First-principles data

B3LYP-D4/C-PCM with no outer waters run on [TiO(H3SiO4)2(OH)2]2− in water, distorted square pyramidal, singlet, ligand bound by 2 O, protonated at O ×6; ligand, in any protonation state: silicate finished: O–H bond length for the most positively charged H = 0.968 Å, zero-point vibrational energy = 324.1 kJ mol⁻¹, number of atoms coordinated to Ti = 5
B3LYP-D4/C-PCM with no outer waters run on aqueous [Fe(C3H4N2)2(OH)(H2O)3]²⁺ ion, octahedral, sextet, ligand bound by 2 ring N, protonated at ring N ×2; ligand, in any protonation state: imidazole finished: O–H bond length for the most positively charged H = 0.971 Å, zero-point vibrational energy = 613.1 kJ mol⁻¹, number of atoms coordinated to Fe = 6
B3LYP-D4/C-PCM with no outer waters run on aqueous [La(C2H7O7P2)(H2O)7]²⁺ ion, capped square antiprismatic, singlet, ligand bound by 2 phosphoryl O, protonated at alcohol O and phosphoryl O ×3; ligand, in any protonation state: 1-hydroxyethane-1,1-diphosphonate finished: O–H bond length for the most positively charged H = 0.974 Å, zero-point vibrational energy = 746.8 kJ mol⁻¹, number of atoms coordinated to La = 9
B3LYP-D4/C-PCM with no outer waters run on aqueous [Pd(C2H3N3)2(H2O)2]²⁺ ion, square planar, singlet, ligand bound by 2 ring N, protonated at ring N ×2; ligand, in any protonation state: 1,2,4-triazole finished: O–H bond length for the most positively charged H = 0.974 Å, zero-point vibrational energy = 463.5 kJ mol⁻¹, number of atoms coordinated to Pd = 4